First-principles data

InAlN2 in P3m1, S substituting for N (next to 4 In), 6.25% S by PBEsol => theoretical widest gap in the density of states around EF 0.512 eV, theoretical energy of the lowest unoccupied state relative to the highest occupied state 0.000 eV; vs observed: Al0.5In0.5N (alloy, wurtzite, P63mc): optical gap 2.56 eV (film, sputtered on sapphire, degenerate n-type 10^20-10^21 cm-3, Burstein-Moss shifted)